DFT results

## Sr3Co2O5Cl2 (space group I4/mmm), -1.5% uniaxial strain along [110]
PBE+D3(BJ) results
remark: doubtful
total magnetic moment per atom: 0.2 μB/atom

## Pt3Te2, sheet, +2% biaxial strain in its plane
PET-OMat-S (machine-learned potential) results
remark: without LO-TO splitting
highest-frequency Γ mode without LO–TO splitting: 197 cm^-1

## Si5C7 (space group Amm2), 2 GPa
rev-vdW-DF2 results
average volume per atom: 12 Å³ per atom

## cubic CaF2
MACE-MPA-0 (machine-learned potential) results
B0: 71 GPa
measured: bulk modulus = 82 GPa